First-principles data

With HSE06, we obtain for Na3Ce2YSe6 in C2/m a calculated least direct gap of 3.07 eV.
With HSE06, we obtain for C28H26Si2 in P-1 a calculated least direct gap of 1.53 eV and a calculated band gap with spin-orbit coupling of 1.45 eV.
Calculations on Fr₂LiMoI₆ in Fm3̄m with HSE06 yield a calculated least direct gap of 2.43 eV.
With HSE06, we obtain for C₇H₁₀CuN₂O₆ in P1̄ a calculated least direct gap of 2.89 eV.
With HSE06, we obtain for LiGeVO₅ in P2₁/m a calculated least direct gap of 4.16 eV and a calculated band gap with spin-orbit coupling of 3.86 eV.
Calculations on Rb₃K(O₂)₄ in I4̄2m with r²SCAN yield a calculated least direct gap of 0.80 eV.
With HSE06, we obtain for Ba₂YFeO₅ in Cmc2₁ a calculated least direct gap of 4.28 eV.
With HSE06, we obtain for La₃Au₃Bi₄ in I4̄3d a calculated least direct gap of 0.80 eV, a calculated band gap with spin-orbit coupling of 0.52 eV and a calculated least direct gap with spin-orbit coupling of 0.60 eV.